Calculations on an ordered alloy with Al on 1 of 8 Ga sites in gallium(III) arsenide [F-43m, no. 216] (neutral Ga7AlAs8 cell of symmetry F-43m, in tension along [111], other stresses relaxed) with DFT-r2SCAN yield a distance between the Ga-As neighbours that the load stretches most (at 12.5% tensile strain) of 2.735 Å, a distance between the Ga-As neighbours that the load stretches most (at 15% tensile strain) of 2.832 Å and a distance between the Ga-As neighbours that the load stretches most (at 17.5% tensile strain) of 2.951 Å.